Calculated properties

compound, symmetry, functional, result
Ag₂Au₃Sn₂, C2/m, DFT-r2SCAN, average QTAIM charge of Ag 0.10 e; average QTAIM charge of Au -0.46 e; average QTAIM charge of Sn 0.59 e
PdPt₂Se₄, Fd3̄m, DFT-r2SCAN, average QTAIM charge of Pd 0.07 e; average QTAIM charge of Pt 0.17 e; average QTAIM charge of Se -0.10 e
Sn₃As, Pmm2, r2SCAN+rVV10, average QTAIM charge of Sn 0.24 e; average QTAIM charge of As -0.71 e
Ta₆Mo₅Co, Immm, DFT-r2SCAN, average QTAIM charge of Ta 0.64 e; average QTAIM charge of Mo -0.60 e; average QTAIM charge of Co -0.81 e
La₂Mg₃SiP₆, Pnma, DFT-r2SCAN, average QTAIM charge of La 1.68 e; average QTAIM charge of Mg 1.64 e; average QTAIM charge of Si 1.96 e; average QTAIM charge of P -1.71 e
UCu₂P₂, P3̄m1, DFT-r2SCAN, average QTAIM charge of U 1.69 e; average QTAIM charge of Cu 0.26 e; average QTAIM charge of P -1.11 e
ZrCuAgIn, F4̄3m, DFT-r2SCAN, average QTAIM charge of Zr 1.48 e; average QTAIM charge of Cu -0.65 e; average QTAIM charge of Ag -0.84 e; average QTAIM charge of In 0.00 e
Sr2Ag3In2, Cmcm, DFT-r2SCAN, average QTAIM charge of Sr 1.38 e; average QTAIM charge of Ag -0.81 e; average QTAIM charge of In -0.16 e
La6Ge3I5, C2/m, r2SCAN+rVV10, average QTAIM charge of La 1.57 e; average QTAIM charge of Ge -1.92 e; average QTAIM charge of I -0.73 e
terbium dodecaboride (TbB₁₂), Fm3̄m, DFT-r2SCAN, average QTAIM charge of Tb 1.77 e; average QTAIM charge of B -0.15 e
La₄SnAs₂, I4̄2d, r2SCAN+rVV10, average QTAIM charge of La 1.33 e; average QTAIM charge of Sn -1.80 e; average QTAIM charge of As -1.77 e
La₇GaCl₁₂, R3̄, r2SCAN+rVV10, average QTAIM charge of La 1.61 e; average QTAIM charge of Ga -1.94 e; average QTAIM charge of Cl -0.78 e
CaPdAl₃, P2₁/m, DFT-r2SCAN, average QTAIM charge of Ca 1.32 e; average QTAIM charge of Pd -3.30 e; average QTAIM charge of Al 0.66 e
NbV₂Fe₃, P4/mmm, DFT-r2SCAN, average QTAIM charge of Nb 0.69 e; average QTAIM charge of V 0.81 e; average QTAIM charge of Fe -0.77 e
Mg₂Pd₅Sb, Pbam, DFT-r2SCAN, average QTAIM charge of Mg 1.61 e; average QTAIM charge of Pd -0.71 e; average QTAIM charge of Sb 0.31 e
Nb₂MoSe₂S₄, Cm, r2SCAN+rVV10, average QTAIM charge of Nb 1.73 e; average QTAIM charge of Mo 1.07 e; average QTAIM charge of Se -0.51 e; average QTAIM charge of S -0.88 e
C₆H₁₀N₄O₆, C2/c, r2SCAN+rVV10, average QTAIM charge of C 0.10 e; average QTAIM charge of H 0.35 e; average QTAIM charge of O -0.58 e; average QTAIM charge of N -0.16 e
RbK₂PuO₅, Immm, r2SCAN+U, average QTAIM charge of Rb 0.87 e; average QTAIM charge of K 0.85 e; average QTAIM charge of Pu 2.72 e; average QTAIM charge of O -1.06 e
NiRh₂Pt, I4̄m2, DFT-r2SCAN, average QTAIM charge of Ni 0.35 e; average QTAIM charge of Rh 0.03 e; average QTAIM charge of Pt -0.41 e
Cr₃CoRh₄, I4/mmm, DFT-r2SCAN, average QTAIM charge of Cr 0.85 e; average QTAIM charge of Co 0.23 e; average QTAIM charge of Rh -0.70 e
BaYB₁₂, Fm3̄m, DFT-r2SCAN, average QTAIM charge of Ba 1.36 e; average QTAIM charge of Y 1.98 e; average QTAIM charge of B -0.28 e
LiGd(CO₃)₂, C2/c, DFT-r2SCAN, average QTAIM charge of Li 0.90 e; average QTAIM charge of Gd 2.32 e; average QTAIM charge of C 2.39 e; average QTAIM charge of O -1.33 e
Ti₃NbNi₁₂, P4/mmm, DFT-r2SCAN, average QTAIM charge of Ti 1.47 e; average QTAIM charge of Nb 1.24 e; average QTAIM charge of Ni -0.47 e
AgSc2S4, Fd-3m, DFT-r2SCAN, average QTAIM charge of Ag 0.56 e; average QTAIM charge of Sc 1.87 e; average QTAIM charge of S -1.07 e